Compound, Symmetry, System, Method, Remark, Result
LiNbO2, P63/mmc, +2% uniaxial strain along [11-20], PBEsol, -, total energy per atom referenced to zero strain 4.379 meV/atom; uniaxial stress (tension positive) 7.736 GPa
δ′-niobium(III) nitride, #194, +1.6% uniaxial strain parallel to [0001], SevenNet-l3i5 (machine-learned potential), -, total energy per atom referenced to zero strain 3.710 meV/atom; uniaxial stress (tension positive) 7.180 GPa
2H-tungsten(IV) sulfide, -, -1.5% uniaxial strain parallel to [1-100], GFN1-xTB (tight binding), doubtful: it relaxed to a cell whose proportions differ from the given one's by over 8%, total energy per atom referenced to zero strain 2.438 meV/atom; uniaxial stress (tension positive) -3.089 GPa
polonium(IV) oxide, #225, (001)-plane biaxial strain: +2%, PET-MAD-S 1.6+D3(BJ) (machine-learned potential), -, total energy per atom referenced to zero strain 12.07 meV/atom; average in-plane stress (tensile positive) 7.129 GPa
Ca2LaNbO6, #146, (0001)-plane biaxial strain: +1%, r²SCAN, -, total energy per atom referenced to zero strain 2.230 meV/atom; average in-plane stress (tensile positive) 2.460 GPa
BeHg3TeS3, R3m, -0.8% uniaxial strain along [1-100], mBEEF, -, total energy per atom referenced to zero strain 0.244 meV/atom; uniaxial stress (tension positive) -0.373 GPa
rocksalt stannous telluride, #225, -0.75% uniaxial strain parallel to [001], vdW-DF3-opt1, -, total energy per atom referenced to zero strain 0.898 meV/atom; uniaxial stress (tension positive) -1.063 GPa
Ruddlesden–Popper Sr4Ti3O10, -, (110)-plane biaxial strain: +0.8%, MACE-MPA-0 (machine-learned potential), -, total energy per atom referenced to zero strain 1.498 meV/atom; average in-plane stress (tensile positive) 2.276 GPa
Y2ScInN4, #99, (001)-plane biaxial strain: -2%, PBEsol, -, total energy per atom referenced to zero strain 11.01 meV/atom; average in-plane stress (tensile positive) -6.548 GPa
Ag2CdGeS4, #121, "+2% uniaxial deformation along [100], cell otherwise fixed", PET-OMat-S (machine-learned potential), -, total energy per atom referenced to zero strain 1.963 meV/atom; uniaxial stress (tension positive) 1.318 GPa
CaBiAsO6, #149, "(11-20) plane strained biaxially by +1%, remaining dimensions unchanged", MACE-MPA-0+D3(BJ) (machine-learned potential), -, total energy per atom referenced to zero strain 1.960 meV/atom; average in-plane stress (tensile positive) 2.293 GPa
In4P2AsSb, P3m1, -1% biaxial strain in the (0001) plane, LDA, -, total energy per atom referenced to zero strain 2.188 meV/atom; average in-plane stress (tensile positive) -1.281 GPa
GaIn4P2As3, Imm2, "+3% biaxial strain in the (001) plane, other dimensions held", LDA, -, total energy per atom referenced to zero strain 19.33 meV/atom; average in-plane stress (tensile positive) 3.793 GPa
wurtz-kesterite Ag2ZnSiS4, -, -3% uniaxial strain parallel to [001], r2SCAN+D3(BJ), -, total energy per atom referenced to zero strain 2.881 meV/atom; uniaxial stress (tension positive) -1.437 GPa
Cu2Ga2STe3, C2, +1.8% shear strain between [100] and [010], PBEsol, -, total energy per atom referenced to zero strain 0.993 meV/atom; shearing stress 0.725 GPa
Mg2Si, Fm-3m, +1.5% shear strain between [001] and [110], LAK, -, total energy per atom referenced to zero strain 0.810 meV/atom; shearing stress 0.828 GPa
Ca4PbTe5, #139, shear strain of +3.6% between the [100] and [001] directions, PET-OMAD-S (machine-learned potential), -, total energy per atom referenced to zero strain 2.018 meV/atom; shearing stress 0.564 GPa
GaAl3As3Sb, #8, (100)-plane biaxial strain: -0.5%, r²SCAN, -, total energy per atom referenced to zero strain 0.610 meV/atom; average in-plane stress (tensile positive) -0.810 GPa
ScInAl2N4, #115, (100)-plane biaxial strain: -1.2%, r²SCAN, -, total energy per atom referenced to zero strain 4.147 meV/atom; average in-plane stress (tensile positive) -4.233 GPa
MnAu2Ga, Fm-3m, +2.4% uniaxial strain along [110], r²SCAN, "doubtful: the k-mesh, or the interpolation on it, may be too coarse", total energy per atom referenced to zero strain 1.060 meV/atom; uniaxial stress (tension positive) 0.169 GPa
ZrPtS3Te, #156, (0001)-plane biaxial strain: +0.5%, r2SCAN+rVV10+SOC, -, total energy per atom referenced to zero strain 0.540 meV/atom; average in-plane stress (tensile positive) 0.791 GPa
LiZrPtIn, F-43m, +1% biaxial strain in the (001) plane, PBEsol, -, total energy per atom referenced to zero strain 1.769 meV/atom; average in-plane stress (tensile positive) 1.730 GPa
BaBi2O4, #12, (100)-plane biaxial strain: +1.2%, r2SCAN+D3(BJ)-ATM, -, total energy per atom referenced to zero strain 1.192 meV/atom; average in-plane stress (tensile positive) 0.816 GPa
Sn2PtS3Se3, #156, +1.2% uniaxial strain parallel to [0001], LDA, doubtful: it relaxed to a cell whose proportions differ from the given one's by over 8%, total energy per atom referenced to zero strain 0.307 meV/atom; uniaxial stress (tension positive) 0.362 GPa
BiCuSeO, #129, (001)-plane biaxial strain: +0.75%, PET-OMAD-S (machine-learned potential), -, total energy per atom referenced to zero strain 0.834 meV/atom; average in-plane stress (tensile positive) 1.008 GPa
HfFe5, #216, +3.6% uniaxial strain parallel to [110], PET-OMat-S (machine-learned potential), -, total energy per atom referenced to zero strain 9.058 meV/atom; uniaxial stress (tension positive) 6.200 GPa
Fr5CuO2Te, #123, (110)-plane biaxial strain: -1%, r²SCAN, -, total energy per atom referenced to zero strain 0.772 meV/atom; average in-plane stress (tensile positive) -0.327 GPa
LaZnPO, #166, -3% uniaxial strain parallel to [11-20], r²SCAN, -, total energy per atom referenced to zero strain 8.004 meV/atom; uniaxial stress (tension positive) -4.638 GPa
R-Nb2O5, C2/m, "+2% uniaxial strain along [010], other dimensions held", PBEsol, -, total energy per atom referenced to zero strain 5.189 meV/atom; uniaxial stress (tension positive) 5.919 GPa
Rb2AsOF5, #107, "(110) plane strained biaxially by +1%, remaining dimensions unchanged", r²SCAN, -, total energy per atom referenced to zero strain 0.465 meV/atom; average in-plane stress (tensile positive) 0.421 GPa
monoclinic Cu2SiS3, #9, (001)-plane biaxial strain: +3%, PBEsol, -, total energy per atom referenced to zero strain 16.70 meV/atom; average in-plane stress (tensile positive) 5.045 GPa
3R-silver indium oxide, -, +1% uniaxial strain parallel to [11-20], MACE-MPA-0 (machine-learned potential), -, total energy per atom referenced to zero strain 0.507 meV/atom; uniaxial stress (tension positive) 1.038 GPa